According to DFT (PBEsol), the band of the C-C stretch of CH bonded to two C and Ru (the lower in wavenumber of 2 such; one mode per cell) at the reacting site after the step O-H* + RuCp2 → O-Ru(C5H5)* + CpH on α-cristobalite SiO2(101) with 4.9 single silanols per nm² (1.6 nm² cell) (remark: not checked against measurements; the product may have lower forms; rough, from few k-points) has an IR band intensity per simulation cell (sum over both field directions parallel to the surface) of 1.6 km/mol.

According to r2SCAN-D4//ωB97X-D3(BJ), the gas-phase ion-pair formation e⁻ + Fe(CO)3(py) → Fe(CO)3⁻ + pyridine⁺ + e⁻ (py: pyridine) (remark: not checked against measurements; a ground state's spin is unsure) has a reaction threshold energy from thermochemistry at 0 K of 8.43 eV.

At the rev-vdW-DF2//r2SCAN+rVV10 level, the reaction In* + F* + iPrOH(g) → In(OiPr)* + HF(g) at a top In atom (originally bonded to 6 F) on (011̄2) facet of InF₃ (surface unit cell of 1.17 nm²) (remark: not checked against measurements) shows a ligand-uptake reaction energy of -0.11 eV.

At the DFT (r2SCAN) level, Si-site In at the C core of the vacancy-type Frank partial dislocation in SiC (P6₃mc) (polytype 4H, Burgers vector b = 1/4[0001], line sense ⟨11-20⟩, fault lying in (0001), best core structure located, defects 12.3 Å apart along the core) shows a nearest-neighbor distance of In in bulk, q = -1 of 2.12 Å and a q_Löwdin(In), bulk, defect charge -1 of 0.66 e.

According to hybrid DFT (HSE06), a Si monovacancy near the interface between Si₄O₅N₂ and Si(001) (site with 4 bonded Si neighbours, 3.4 Å into Si from interface 1) (remark: one site in one model; a nearby site is lower; a lower state of another sort isn't counted; a broken-symmetry spin state; this method missed its lab check) has a +1/0 CTL with respect to the VBM of Si of 0.08 eV, a trap depth below the Si conduction band, +1/0 transition of 1.04 eV, a thermodynamic transition level ε(+1/0) relative to the valence band maximum of amorphous Si₄O₅N₂ of 2.59 eV, a CTL (+1/0) depth below the a-Si₄O₅N₂ CBM of 3.42 eV, a 0/-1 CTL with respect to the VBM of Si of 0.73 eV and a trap depth below the Si conduction band, 0/-1 transition of 0.40 eV.

According to PBEsol on HSE06 geometries, a nearest-neighbor F_O–V_O pair in alpha-quartz GeO₂ (charge 0, spin 1/2, about C1 symmetry, nucleus: O with 2 Ge at 1.73 to 1.78 Å, 1.78 Å from the atom with the most spin, the lower in isotropic coupling's size of 2 such) (remark: this charge is never the stable one) has an isotropic hyperfine parameter a for ¹⁷O of -28.2 MHz, a uniaxial hyperfine constant b of the oxygen-17 nucleus (A∥ = a + 2b) of -8.23 MHz, a ¹⁷O NQCC of -7.10 MHz and a Voronoi spin population of the atom of 0.050 electrons.

According to optB86b-vdW, a ZrSSe/HfSe₂ van der Waals bilayer in AbC BcA stacking, upper ZrSSe layer with S facing HfSe₂, Se facing vacuum and Zr in between (stacking notation starts at the bottom, capitals mark anions, common in-plane lattice imposed on the layers) (remark: not checked against measurements; sensitive to the choice of valence shells) has a total energy referenced to the AbC AbC stacking order of 29.64 meV per unit cell and a vertical separation between the closest atomic planes of neighboring layers of 3.132 Å.

According to DFT (r2SCAN), a suspended (112)-oriented film, 1.41 nm in thickness, of Al₃Hf (I4/mmm) (D0₂₂ structure, 6 atomic layers) has a density of states at the Fermi level of 0.388 states/(eV atom).

At the rev-vdW-DF2 level, Ag substituting for N in free-standing single-layer h-BN (remark: such values missed their lab check) shows a (+1/+2) double donor level above the valence band of -1.34 eV, a (+2/+1) charge transition level relative to the vacuum level of -7.31 eV, a (0/+1) donor level above the valence band of 0.64 eV and a (+1/0) charge transition level relative to the vacuum level of -5.33 eV.

According to DD-PBE0 on HSE06 geometries, a nearest-neighbor Ag_Zn–Li_Zn pair in B4 ZnO (charge -1, spin 1/2, about Cs symmetry, nucleus: Ag with 4 O at 2.02 to 2.31 Å, part of the defect and with the most spin) (remark: transition-metal guests' couplings missed their lab check; the orbital term is left out, and may be large) has an isotropic ¹⁰⁷Ag hf constant of -15.2 MHz and a b(¹⁰⁷Ag) (A∥ = a + 2b) of -29.0 MHz.

According to r2SCAN+rVV10//rev-vdW-DF2, the reaction Ir(MeCp)(cod)* → Ir(MeCp)* + cod* on Ir(111) precovered with 7.4 O per nm² (1.61 nm² cell, cod: 1,5-cyclooctadiene) (remark: the same calculation in rev-vdW-DF2 missed its lab check on clean surfaces' barriers; DFT didn't follow the whole path) has a transition-state energy relative to the gas-phase reactant of 0.39 eV.

According to r2SCAN+rVV10, Ti replacing Al at the coincidence-site interface joining the (110) face of NiAl to a graphene bilayer (one solute atom in 1.04 nm², cells matched 9:20 at the surfaces, in-plane twist 30°, graphene strains 0.8% and -1.2%) (remark: not checked against measurements; an idealized interface, with no sites tried inside the graphene) has a solute segregation energy to the energetically preferred site from a substitutional site in bulk NiAl (negative if bound) of -0.18 eV.